Computed values

According to HSE06 on r2SCAN geometries, an O atom (bonded to 2 In and 1 Ga; 3.36 Å from the defect) at an O vacancy (charge 0; the missing O was bonded to 2 Ga and 1 Zn; nearest metals Ga at 1.4 Å, Zn at 1.4 Å, Ga at 2.1 Å, Zn at 3.5 Å and Zn at 3.6 Å) in amorphous InGaZnO4 cooled from the melt at 3 K/ps (remark: such values missed their lab check; a learned potential made the glass) has a ¹⁷O C_Q of 3.84 MHz.